Simulation summary

Formula  Space group  Case  Method  Remark  Result
Cd₂SeTe  #115  -  r²SCAN  -  reciprocal of the direction-averaged inverse hole effective mass 0.212 m₀
C₁₂H₄Cl₄S₄  #14  pressure: 4 GPa  HSE06+D3(BJ)  -  calculated band gap 3.14 eV
Sr₂ErPt₄Al₃  #115  -  GGA-PBEsol  -  N(E) within ~0.2 eV of E_F 0.911 states/eV per atom; spin polarisation of the electronic states near the Fermi level -40.89 %; largest local spin magnetic moment μ_spin 2.550 Bohr magnetons
TaCr₂AlC₂  #194  -  GGA-PBEsol  -  S-wave velocity of the polycrystalline material 3.833 km/s; Debye temperature from elastic constants 564.3 K
TlSbF₆  #148  -  WC  doubtful: it includes the strain energy of another functional's geometry  total-energy difference E − E_R3̄m -0.48 meV per atom
ZrW2NbC4  C2/m  -  MACE-MPA-0 (machine-learned potential)  -  V/N 11.3 Å³ per atom
half-Heusler YNiBi  -  (001)-plane biaxial strain: -1%  optB88-vdW  without LO-TO splitting  maximum zone-center phonon frequency (no LO-TO splitting) 184 cm^-1
RbAuF₆  #148  -  r²SCAN  -  V/N 15.6 Å³ per atom
La₂NdAg  #139  -  GGA-PBEsol  -  net spin moment 1.04 μB/atom
V₄Mo₃Rh  #123  -  GGA-PBEsol  doubtful: two programs disagree under PBEsol  refractive index at a wavelength of 589 nm 3.394; optical extinction coefficient at a wavelength of 589 nm 4.285; optical extinction coefficient at a wavelength of 193 nm 2.765
Sn4Se3SC4N4F4  Pm  +0.75% biaxial strain in the (001) plane  r²SCAN+rVV10  -  calculated lowest direct bandgap 2.964 eV
NaBaAgTiS₄  #82  -  GGA-PBEsol  -  theoretical density 3.862 g/cm3; average distance from each atom to its closest neighbor 2.480 Å; a-axis length 6.921 Å; lattice constant c 7.975 Å; ⟨d_NN⟩ (Ti site, 4-fold coordination) 2.264 Å
ZrTeFI  #160  R3m site ordering, fraction of unlike pairs = 40%  GW (G0W0@PBE)  -  calculated band gap 1.39 eV
Mg₃WCu₁₂  #123  -  SevenNet-l3i5 (machine-learned potential)  -  formation enthalpy 0.07 eV per atom
Zr₄Hg  #12  -  PET-OMat-S (machine-learned potential)  without LO-TO splitting  maximum zone-center phonon frequency (no LO-TO splitting) 167 cm^-1
Ni₆SiGe  #123  P4/mmm site ordering, fraction of unlike pairs = 67%  r²SCAN  -  energy per atom referenced to the Fm3̄m atomic arrangement -3.770 meV per atom